First-principles data

We ran r2SCAN meta-GGA on the (11-20) surface of trigonal europium aluminum germanide EuAl₂Ge₂ (P-3m1, #164) (d_slab = 8.4 Å) and found that its density of states N(E) averaged over approximately E_F ± 0.2 eV is 0.180 states/eV per atom, its spin polarisation in the vicinity of the Fermi level is 87.32 % and its max. atomic spin moment m_s is 6.933 μ_B.
When the (11-20) surface of rhombohedral vanadium thallium fluoride VTlF₂ (R-3m, #166) (d_slab = 8.2 Å) is calculated with HSE06 hybrid DFT (remark: doubtful), the density of states N(E) averaged over approximately E_F ± 0.2 eV is 0.145 states/eV per atom.
We ran HISS on the (100) surface of triclinic Ag₇Cu₂ intermetallic (P-1, #2) (d_slab = 14.4 Å) (remark: doubtful: a label or description may not fit the structure that was computed) and found that its density of states N(E) averaged over approximately E_F ± 0.2 eV is 0.213 states/eV per atom.
When hexagonal YbCuBi intermetallic (P6₃mc, #186) is calculated with v2-sregTM (remark: doubtful), the density of states N(E) averaged over approximately E_F ± 0.2 eV is 0.072 states/eV per atom.
When a (10-10) film of InBiO2 (about 9 Å thick (on the ordered crystal's own axes), with Sb for the outermost Bi) is calculated with HISS+SOC (remark: doubtful), the density of states N(E) averaged over approximately E_F ± 0.2 eV is 0.131 states/eV per atom.
We ran GGA-PBEsol on a slab cut parallel to the (001) plane of iridium bismuth oxide IrBiO₄ (thickness: approx. 7 Å, indexing: ordered cell, substitution: Sb for outermost Bi) and found that its density of states N(E) averaged over approximately E_F ± 0.2 eV is 0.596 states/eV per atom, its spin polarisation in the vicinity of the Fermi level is 3.09 % and its max. atomic spin moment m_s is 0.149 μ_B.
When MgSc2Co (P4/mmm) is calculated with GGA-PBEsol, the density of states N(E) averaged over approximately E_F ± 0.2 eV is 0.716 states/eV per atom, the spin polarisation in the vicinity of the Fermi level is 1.77 % and the max. atomic spin moment m_s is 0.629 μ_B.
We ran GGA-PBEsol on the (110) surface of tetragonal Pt₄AuCu intermetallic (P4/mmm, #123) (d_slab = 7.8 Å) and found that its density of states N(E) averaged over approximately E_F ± 0.2 eV is 1.218 states/eV per atom.
We ran AM05 on the (101) surface of tetragonal MoPt₅Cu₄ intermetallic (P4/mmm, #123) (d_slab = 10.9 Å) and found that its density of states N(E) averaged over approximately E_F ± 0.2 eV is 0.755 states/eV per atom.
We ran rev-vdW-DF2 on the (110) surface of tetragonal CaY₂Ru intermetallic (P4/mmm, #123) (d_slab = 12.0 Å) (remark: doubtful) and found that its density of states N(E) averaged over approximately E_F ± 0.2 eV is 0.927 states/eV per atom.
When a (010) film of TiRh2 (about 12 Å thick) is calculated with DFT-LDA, the density of states N(E) averaged over approximately E_F ± 0.2 eV is 0.850 states/eV per atom.
When the (11-20) surface of MgLaAu2Zn2 (P-3m1) (8.9 Å film) is calculated with vdW-DF3-opt1, the density of states N(E) averaged over approximately E_F ± 0.2 eV is 0.584 states/eV per atom.
When the (11-20) surface of trigonal WMoSi₂C₄ (P3m1, #156) (d_slab = 6.2 Å) is calculated with GGA-PBEsol, the density of states N(E) averaged over approximately E_F ± 0.2 eV is 0.327 states/eV per atom.
We ran r2SCAN meta-GGA on a slab cut parallel to the (10-10) plane of barium titanium manganese selenide Ba₂TiMnSe₆ (with a thickness of about 12 Å) (remark: not the ground state) and found that its density of states N(E) averaged over approximately E_F ± 0.2 eV is 0.243 states/eV per atom, its spin polarisation in the vicinity of the Fermi level is 4.93 % and its max. atomic spin moment m_s is 3.084 μ_B.
When the (11-20) surface of Hf2ZnC (R-3m) (9.7 Å film) is calculated with r2SCAN+D3(BJ), the density of states N(E) averaged over approximately E_F ± 0.2 eV is 0.587 states/eV per atom.
When the (10-10) surface of hexagonal Y₃RhGa₃Sn₂ intermetallic (P-62m, #189) (d_slab = 12.4 Å) is calculated with r2SCAN+SOC, the density of states N(E) averaged over approximately E_F ± 0.2 eV is 0.439 states/eV per atom.
When a (100) film of BaZn2InSn (about 9 Å thick (on the ordered crystal's own axes), with Ga for the outermost In) is calculated with SOGGA, the density of states N(E) averaged over approximately E_F ± 0.2 eV is 0.379 states/eV per atom.
We ran HSE03 on a slab cut parallel to the (001) plane of CoNi₂ intermetallic (with a thickness of about 10 Å) and found that its density of states N(E) averaged over approximately E_F ± 0.2 eV is 0.319 states/eV per atom and its max. atomic spin moment m_s is 2.174 μ_B.
When a slab cut parallel to the (100) plane of PdAg₄Sn intermetallic (approximately 9 Å thick, indexed in the unit cell of the ordered structure) is calculated with HSE06 hybrid DFT (remark: doubtful), the density of states N(E) averaged over approximately E_F ± 0.2 eV is 0.194 states/eV per atom.
When ScCoGe (P-62m) is calculated with HSE12s, the density of states N(E) averaged over approximately E_F ± 0.2 eV is 0.234 states/eV per atom.
We ran r2SCAN meta-GGA on the (11-20) surface of hexagonal Ni₅Cu intermetallic (P-6m2, #187) (d_slab = 6.1 Å) and found that its density of states N(E) averaged over approximately E_F ± 0.2 eV is 1.053 states/eV per atom, its spin polarisation in the vicinity of the Fermi level is -76.52 % and its max. atomic spin moment m_s is 0.907 μ_B.
We ran GGA-PBEsol on a (110) film of TaPt (about 9 Å thick ({11-22} on the underlying hexagonal axes), with Pd for the outermost Pt) and found that its density of states N(E) averaged over approximately E_F ± 0.2 eV is 0.791 states/eV per atom.
We ran GGA-PBEsol on YPdAs (P63mc) and found that its density of states N(E) averaged over approximately E_F ± 0.2 eV is 0.209 states/eV per atom, its polycrystalline shear modulus in the Voigt-Reuss-Hill approximation is 47.09 GPa, its E_VRH is 124.0 GPa, its elastic constant C11 is 210.9 GPa, its elastic constant C12 is 126.0 GPa and its elastic constant C13 is 66.69 GPa.
We ran r2SCAN meta-GGA on the (010) surface of monoclinic molybdenum nickel boride MoNiB₂ (P2₁/m, #11) (d_slab = 7.6 Å) and found that its density of states N(E) averaged over approximately E_F ± 0.2 eV is 0.435 states/eV per atom.
We ran HSE06 hybrid DFT on the (010) surface of orthorhombic Sn₂Si₃C₄Ge (Imm2, #44) (d_slab = 5.1 Å) and found that its density of states N(E) averaged over approximately E_F ± 0.2 eV is 0.334 states/eV per atom.
When rhombohedral niobium(IV) sulfide (R3m, #160) is calculated with HISS, the density of states N(E) averaged over approximately E_F ± 0.2 eV is 0.502 states/eV per atom.
When hexagonal HfAgZn intermetallic (P-6m2, #187) is calculated with DFT-LDA, the density of states N(E) averaged over approximately E_F ± 0.2 eV is 0.559 states/eV per atom and the avg. Fermi velocity v_F is 4.955 10⁵ m/s.
We ran HSE06 hybrid DFT on the (100) surface of tetragonal WRhPtNi intermetallic (I-4m2, #119) (d_slab = 7.6 Å) and found that its density of states N(E) averaged over approximately E_F ± 0.2 eV is 0.676 states/eV per atom.
We ran vdW-DF3-opt1 on a (110) film of Ru2Rh2NiAl5 (about 8 Å thick) and found that its density of states N(E) averaged over approximately E_F ± 0.2 eV is 0.528 states/eV per atom.
When a slab cut parallel to the (110) plane of tungsten ruthenium silicide WRu₂Si (thickness: approx. 8 Å, indexing: ordered cell, substitution: Co for outermost Ru) is calculated with HSE06 hybrid DFT, the density of states N(E) averaged over approximately E_F ± 0.2 eV is 0.401 states/eV per atom.
We ran r2SCAN meta-GGA on the (100) surface of tetragonal Mn₂Ga₅ intermetallic (P4/mbm, #127) (d_slab = 4.3 Å) and found that its density of states N(E) averaged over approximately E_F ± 0.2 eV is 0.616 states/eV per atom, its spin polarisation in the vicinity of the Fermi level is -18.94 % and its max. atomic spin moment m_s is 3.163 μ_B.
We ran AM05 on the (100) surface of MgAuZn2 (I-4m2) (8.1 Å film) (remark: doubtful) and found that its density of states N(E) averaged over approximately E_F ± 0.2 eV is 0.333 states/eV per atom.